La₆SiC₂I₆ [C2/m] by SevenNet-l3i5+D3(BJ) (machine-learned potential) -> bulk modulus B0 27 GPa
Cu₉NTe₃ [Pm3̄m] by DFT-PBEsol -> bulk modulus B0 102 GPa
CsZnP [P6̄m2] by DFT (LDA) -> bulk modulus B0 44 GPa
Cs₃NbO₈ [I4̄2m] by DFT-HSE06 -> bulk modulus B0 26 GPa
TiSe [P6̄m2] by GFN1-xTB (tight binding) -> bulk modulus B0 65 GPa
ordered Sc₀.₂₅Ga₀.₅Al₀.₂₅N [Pmm2] by PET-OMat-S (machine-learned potential) -> bulk modulus B0 160 GPa
RuCo₂Pt₅Ni₂ [P2/m] by SevenNet-0 (machine-learned potential) -> bulk modulus B0 217 GPa
Ag₂CuAl₄ [R3m] by EAM (force field) (remark: doubtful: it relaxed to a cell whose proportions differ from the given one's by over 8%) -> bulk modulus B0 106 GPa
TiZr₂C₂ [Immm] by DFT-r2SCAN -> bulk modulus B0 168 GPa
Pb₂BiI [R3̄m] by DFT-PBEsol -> bulk modulus B0 35 GPa
RuTi3Al4 [P4/mmm] by DFT-PBEsol -> bulk modulus B0 139 GPa
Ti₆Ge₂Si [P6̄2m] by DFT-PBEsol -> bulk modulus B0 144 GPa